Simulation summary

stannite Cu2ZnGeTe4, -3% [110] uniaxial strain | MACE-MPA-0 (machine-learned potential) | atomic volume 28.1 Å³ per atom